An As-for-O substitution (As(O)) in monoclinic HfO2 (threefold O site, charge +5, As relaxed off the site, like an interstitial beside a vacancy) was studied in r2SCAN, where its d(As–O) for the nearest O atom among the neighbours of As and of its original site equals 1.79 Å, its k_stretch(As–O) for the O closest to As among those adjacent to it or to its initial site equals 16.6 eV/Å², its interatomic distance from As to its 2nd nearest O among the neighbours of As and of its original site equals 1.83 Å, its As–O bond-stretching force constant k (2nd closest O among the neighbours of As and of its original site) equals 12.4 eV/Å², its As–O distance for the 3rd nearest O atom among the neighbors of As and of its initial site equals 1.84 Å and its As–O bond-stretching force constant (3rd closest O atom among the neighbours of As and of its original site) equals 10.7 eV/Å².